L12 NiPt<sub>3</sub>
functional: MEAM (force field)
energy of mixing from Ni and Pt in the Fm-3m structure: -112.7 meV/atom

L10 NiPt
functional: PBEsol
remark: doubtful: the cell and its end members may not have kept one structure
energy of mixing from Ni and Pt in the Fm-3m structure: -88.63 meV/atom